compound & space group & case & theory & remark & result & experiment \\
\hline
WRu2 & P21/m & - & r2SCAN, intrinsic part, bands filled at 300 K & - & spin Hall conductivity in r2SCAN 31 ħ/e S/cm; spin Hall conductivity in r2SCAN with the spin along its own flow 223 ħ/e S/cm & - \\
Nd5AsS5 & #12 & - & DFT-r2SCAN & 4f moments left out & magnetic moment 0.00 μB per atom & - \\
sodium trititanate & #11 & - & HSE06, on the structure from r2SCANh & - & electronic permittivity in HSE06 3.82 & - \\
zirconium dodecaboride & #225 & - & DFT-r2SCAN & - & formation energy -0.23 eV per atom & - \\
AgGeAs & #5 & - & r2SCAN+rVV10 & without scattering by electrons; metallic, and in good metals electrons carry most of the heat; the lattice part leaves out scattering by electrons, so may be too high & lattice thermal conductivity along a at 300 K by the Boltzmann equation in r2SCAN 4.84 W/(m K); lattice thermal conductivity along b at 300 K by the Boltzmann equation in r2SCAN 8.40 W/(m K); lattice thermal conductivity along c at 300 K by the Boltzmann equation in r2SCAN 9.98 W/(m K); mean lattice thermal conductivity with one isotope of each element at 300 K by the Boltzmann equation in r2SCAN 7.47 W/(m K); lattice thermal conductivity in its best direction at 300 K by the Boltzmann equation in r2SCAN 10.02 W/(m K) & - \\
zinc-blende aluminum arsenide & - & - & DFT-HSE06 & - & theoretical least direct gap 2.87 eV; theoretical band gap with spin-orbit coupling 1.99 eV & smallest direct gap 3.03 eV (zincblende, 300 K, excitonic gap, high impurity content, photoluminescence), band gap 2.2 eV (0 K) \\
CdBeS2 & I-42d & - & at 0 K, r2SCAN & - & largest clamped Pockels coefficient r 2.11 pm/V; largest clamped n³r over the permittivity along the field 3.04 pm/V; clamped n³r in the best direction 27.3 pm/V & - \\
BaDy2S4 & #141 & - & DFT-HSE06 & 4f levels left out & theoretical band gap 3.05 eV & - \\
In3SbTe2 & P-3m1 & - & r2SCAN+rVV10 & - & bulk modulus 53 GPa & - \\
Th5As4Te & #166 & - & r2SCAN+rVV10 & - & magnetic moment 0.00 μB per atom & - \\
Rb2OsO5(1 0 1) slab & #107 & - & DFT-r2SCAN & - & surface energy 0.13 J/m² & - \\
CaO3 & #41 & - & an independent-particle absorption spectrum (r2SCAN, shifted to HSE06's gap) & - & theoretical height of the onset of absorption above the band gap 0.46 eV; birefringence at 589 nm 0.061; refractive index at 589 nm 1.71 & - \\
Sb2O(SO4)(TeO3) & #2 & - & G0W0@r2SCAN, before the exciton & - & theoretical band gap by G0W0, before the exciton 5.55 eV & - \\
YSbSe3 & #11 & - & r2SCAN+rVV10 & - & density 5.22 g/cm³; energy above competing phases 30 meV/atom; cohesive energy 4.25 eV/atom & - \\
TbBiO3 & #161 & - & DFT-HSE06 & 4f levels left out & theoretical least direct gap 4.71 eV & - \\
Rh4Zn3Sb(3 2 1) slab & #229 & - & DFT-r2SCAN & - & surface energy 1.77 J/m² & - \\
Cs3Rb(O2)4 & #121 & - & DFT-r2SCAN & - & theoretical least direct gap 0.83 eV & - \\
TmMn6Ga2Sn4 & P6/mmm & (10-10) surface & DFT-r2SCAN & - & surface energy 1.01 J/m² & - \\
Sr4CdTl3(1 0 0) slab & #139 & - & r2SCAN+rVV10 & - & surface energy 0.68 J/m² & - \\
Ba6Ni5O15 & R32 & - & DFT-r2SCAN & - & formation energy -2.02 eV per atom & - \\
zinc-blende GeSi & - & - & an optimally tuned hybrid (PBE-based, with a spin-orbit correction) & - & theoretical excess of the least direct gap over the band gap, by the optimally tuned hybrid 1.36 eV & - \\
Zn2InCr3S8 & #166 & - & DFT-r2SCAN & - & density 4.16 g/cm³; energy above competing phases 22 meV/atom; cohesive energy 3.81 eV/atom & - \\
Sb2Se2S(0001) slab & #166 & - & r2SCAN+D4 & - & ionization energy 5.40 eV & - \\
Mg2Te3O8 & C2/c & wavelength: 248, thickness: 2000, diameter: 80, bias: 5, gap: HSE06, bands: semilocal, shift: 0.3 & AMSET (on r2SCAN's bands) & with an input set by hand & mobility of electrons in the photodiode 4.2 cm²/(V s); mobility of holes in the photodiode 6.5 cm²/(V s) & - \\